First-principles data

AlSiSe₃ (P3̄1m), calculated at 600 K / r2SCAN+rVV10 / phonon frequency at which cumulative κ_lat reaches 50% of the total: 57 cm-1 / phonon frequency at which cumulative κ_lat reaches 90% of the total: 105 cm-1
La₇Mo₇O₃₀ (R3̄), calculated at 600 K / r2SCAN+U / phonon frequency at which cumulative κ_lat reaches 50% of the total: 41 cm-1 / phonon frequency at which cumulative κ_lat reaches 90% of the total: 217 cm-1